Simulation summary

a bilayer of GaSe-type Ga2SSe (S-Ga-Ga-Se from the bottom) on H-MoTe2 in AbA BccB stacking, sites lettered from the bottom, anions in capitals, strained to a common lattice by optB86b-vdW (remark: not checked against measurements) -> Δφ (electrostatic potential in vacuum, above minus below) 218.0 mV, rigid-layer shear (C) mode frequency 16.0 1/cm, rigid-layer LBM frequency 25.9 1/cm
interfacial O-vacancy–NH complex at the orthorhombic Hf0.5Zr0.5O2(100)/amorphous Al2O3 interface, 0.7 Å into the amorphous Al2O3 from interface 1 by TASK (remark: one site in one model; shallow levels aren't counted) -> lowest-formation-energy charge state at the VBM of orthorhombic Hf0.5Zr0.5O2 2 e, stable charge state with the Fermi level at the CBM of orthorhombic Hf0.5Zr0.5O2 0.00 e
monoclinic HfO2 (space group P21/c), La on Hf's site next to Lu on Hf's site, charge -1, spin 1/2, about C1 symmetry, nucleus: Lu with 7 O at 2.13 to 2.47 Å, part of the defect, 2.14 Å from the atom with the most spin by PBEsol on HSE06 geometries (remark: this charge is never the stable one) -> spin density integrated over the atom's Voronoi cell 0.009 electrons
I-adsorbed Ru(10-10) (θ = 13.1 I/nm², initially adsorbate-free surface), removal of one surface atom as RuI4(g), 0.92 nm² cell by r2SCAN+rVV10 (remark: not checked against measurements; a rebuilt layer, which a real surface needn't reach; an upper bound; its electronic state is in doubt; r2SCAN+rVV10's magnetism here may be an artefact) -> lowest-energy removal cost among the sites examined, any ligands taken off the surface 1.22 eV
uncovered (110) face of tantalum, C atom (bonded to H and 2 C, and to 2 Ta of the surface; C-C 1.45 to 1.50 Å, C-surface Ta 2.35 to 2.42 Å) of intact adsorbed pyridine, coverage 0.81 per nm² by RPBE ΔSCF on r2SCAN+rVV10 geometries (remark: its lab check passed, but had no case like this) -> C 1s core-level binding energy (CLBE, Fermi-level reference, aligned to one measured peak) 284.55 eV
gas-phase dissociative ionization e⁻ + MnCp(CO)(CNMe) → MnCp(CO)⁺ + CNMe + 2 e⁻, CNMe: methyl isocyanide by ωB97M-V//ωB97X-D3(BJ) (remark: not checked against measurements; a ground state's spin is unsure) -> thermodynamic energy threshold E_thr at 0 K 7.14 eV
c-boron phosphide, Pt on the B site by DD-RSH-CAM -> photoluminescence linewidth at 300 K for recombination of a conduction-band electron with the defect in charge state +1 0.21 eV
NH3-assisted hydrolysis of the Si–C bond in Si(OSiH3)2(OH)-CH3 (a low-k organosilicate cluster model) in aqueous solution, 3 further explicit waters, etchant at 1 mol/L, associative path by ωB97M-V/SMD//B3LYP-D4 (remark: this method missed its lab check) -> ΔG‡ at 25 °C (maximum rise in G from the reactants or any prior minimum) 164.6 kJ/mol, log10 k (Eyring, per bond, k in s⁻¹, 25 °C, 1 M etchant) -16.0, log k2 (Eyring, per bond, k2 in M⁻¹ s⁻¹, 25 °C, infinite dilution) -16.0
uncovered (111) face of aluminum, surface Al atom (bonded to 8 Al, and to O of the adsorbate; 0.2 Å above the adsorbate-free surface's top heavy atom) beside intact adsorbed HCOOH, coverage 0.91 per nm² by RPBE ΔSCF on r2SCAN+rVV10 geometries (remark: its lab check passed, but had no case like this) -> Al 2p3/2 core-level binding energy (CLBE, Fermi-level reference, aligned to one measured peak) 73.12 eV, binding energy offset of the aluminum 2p3/2 photoemission peak from the substrate's own peak 0.48 eV
Al(CH3CH(CH2)CH3)2Br/Al-terminated D0₂₃-ZrAl3(110) by rev-vdW-DF2 (remark: some starts fell apart, so it may be short-lived) -> adsorption-induced change in zero-point energy -0.01 eV, net atoms-in-molecules (AIM) charge of the adsorbate -1.02 e, work-function difference between the surface with and without the adsorbate, one adsorbate per 2.45 nm² -0.06 eV, largest harmonic frequency of the adsorbed species 3000 1/cm
ZrSiO4 (space group I41/amd), vacancy of O next to a vacancy of O, charge -2, atom: Zr with 5 O at 2.14 to 2.52 Å and 1 Si at 2.69 Å, 1.7 Å from the defect by r2SCAN ΔSCF (remark: such values missed their lab check, which had only other elements; less sure, as charge may have moved towards the hole) -> Zr 3d core-level shift relative to the perfect crystal -3.33 eV, final-state term of the Zr 3d CLS (referenced to the defect-free bulk) -1.12 eV
amorphous InGaZnO_x (In/Ga/Zn molar ratio 3/1/2), Zn atom (with a share of the trapped electrons; neighbours O at 1.99, 2.01 and 2.08 Å; nearest metal In at 2.69 Å; 1.78 Å from the defect) at an O vacancy holding one H (charge -1; as H on metal; the missing O was bonded to 1 In and 2 Zn; nearest metals Zn at 1.8 Å, In at 1.9 Å, Zn at 1.9 Å, In at 3.1 Å and Ga at 3.5 Å) by r2SCAN meta-GGA (remark: such values missed their lab check; a learned potential made the glass; it may ionize in a larger cell; metals trap two of the electrons, and in HSE06 such forms are almost never as stable as charge +1) -> ⁶⁷Zn quadrupolar coupling constant C_Q -12.4 MHz, quadrupole asymmetry parameter η 0.75